DFT results

Calculations on Fe3PtNi2 (Pmma) with PBEsol+DMFT yield a largest persistent d-electron local moment in the paramagnet of 2.359 Bohr magnetons and a largest instantaneous d-shell moment m_inst of 2.664 Bohr magnetons.
With PBEsol+SOC, we obtain for Ni₄Zn(101̄1) surface (R3̄m, no. 166) (film 4.3 angstroms in thickness) a net magnetic moment μ of 0.39 Bohr magnetons per atom.
With DFT (PBEsol), we obtain for TiTaMo₄(1 0 0) surface (Cmmm, no. 65) (film 8.9 angstroms in thickness) a surface energy σ of 2.92 J/m2.
With DFT (PBEsol), we obtain for CoCu₂Al₄(0 1 0) surface (Cm, no. 8) (film 6.9 angstroms in thickness) a mean nearest-neighbor separation of 2.442 Å, a slab thickness between the outermost nuclei of 5.587 Å and a shortest interatomic distance d_min of 2.329 Å.
With DFT (PBEsol), we obtain for TiNbVIr (F-43m) a density of states within about 0.2 eV of the Fermi energy of 0.643 states/eV per atom, a mean magnitude of the group velocity on the Fermi surface of 4.256 10⁵ m/s, a GH of 96.77 GPa, a modulus of elasticity (Hill average) of 254.1 GPa, a stiffness matrix element C11 of 385.8 GPa and a stiffness matrix element C12 of 146.2 GPa.
With DFT (PBEsol), we obtain for HfPdAgIn(1 1 0) surface (F4̄3m, no. 216) (film 4.7 angstroms in thickness) a vacuum work function of 4.27 eV.
With BLYP, we obtain for Au(In) in CuAu-ordered CuInS₂ (1/8 substitution) (remark: doubtful: it includes the strain energy of another functional's geometry) a ΔE_sub of 2.15 eV.
Calculations on Au₇Cd₃ (C2/m, no. 12) with r2SCAN+rVV10 yield a computed band gap of 0.00 eV.